Computed values

At the r2SCAN level, C2 Fe4 Ga1 Zn1 (P-6m2) shows a ρλ along the worst axis of 450 ×10⁻¹⁶ Ω m².
At the r2SCAN level, BaCrCoP2 (I-4m2) shows a ρλ along the worst axis of 79.5 ×10⁻¹⁶ Ω m² and a charge-current spin polarization P$_{j}$ of 77 %.